DFT results

Mo2S4Te2W (Cm)
functional: rVV10
bulk modulus B_0: 50 GPa

Ag6Ba2Sr (P-31m)
functional: r²SCAN
mean density of states in a window of roughly ±0.4 eV centred on E_F: 0.391 states/eV per atom

Ge4Sn (I41/a), (110) slab, H-capped slab of thickness 9.8 Å
functional: r²SCAN
E_vac − E_CBM: 3.40 eV

Cd3ZnS2Se2 (Amm2), (010) surface, 10.5 Å film
functional: HSE
calculated band gap: 2.04 eV

titanite-type CaGe2O5 (C2/c), V substituting for Ca, 1 in 4
functional: GGA-PBEsol
ΔE_sub: 4.37 eV

Ga3AlAsSb3 (P1), Te substituting for Sb (site 2 of 3), 1 in 12
functional: GGA-PBEsol
calculated HOMO-LUMO energy gap ΔE_HL: 0.000 eV

Ga5Rh3 (P-1)
functional: GGA-PBEsol
mean density of states in a window of roughly ±0.4 eV centred on E_F: 0.294 states/eV per atom

rhombohedral barium titanate, Ti-site Na (Na_Ti), 1/7 substitution
functional: MACE-MPA-0 (machine-learned potential)
ΔE_sub: 8.86 eV

Pd3Au2Al (Cmmm), (010) surface, 6.2 Å film
functional: r2SCAN+SOC
remark: doubtful: it includes the strain energy of another functional's geometry
specific surface energy: 1.55 J/m²

C4LaN8RbSi (I-4), neutral vacant N site (Va_N) (2-fold site), 30-atom cell, chemical potentials of the pure elements
functional: DFT-LDA
remark: doubtful: it includes the strain energy of another functional's geometry
formation enthalpy: 4.01 eV

CaCu2Ge2Sc (P-3m1), (11-20) slab, film 8.4 angstroms in thickness
functional: GGA-PBEsol
mean density of states in a window of roughly ±0.2 eV centred on E_F: 0.471 states/eV per atom

Re3Ta2W2 (Cm)
functional: AM05
mean density of states in a window of roughly ±0.4 eV centred on E_F: 0.608 states/eV per atom

Cr2Ti (Fd-3m), Ti-site Mn (Mn_Ti), 1/8 substitution
functional: HSE
mean density of states in a window of roughly ±0.4 eV centred on E_F: 0.468 states/eV per atom
electron spin polarization in an energy window around E_F: 19.71 %
total spin magnetic moment of the cell: 3.184 Bohr magnetons
maximum local spin moment: 4.005 Bohr magnetons

Co2Ni (I4/mmm), (110) slab, film 8.6 angstroms in thickness
functional: AM05
electron work function: 4.51 eV

Pd5AuIn4 (P4/mmm), neutral Pd vacancy (next to 4 Au, 4 In and 6 Pd), 40-atom cell
functional: N12
mean density of states in a window of roughly ±0.4 eV centred on E_F: 0.344 states/eV per atom

Ga4IrLa2Rh3 (C222), La-site Sr (Sr_La), 1/6 substitution
functional: HSE
mean density of states in a window of roughly ±0.4 eV centred on E_F: 0.391 states/eV per atom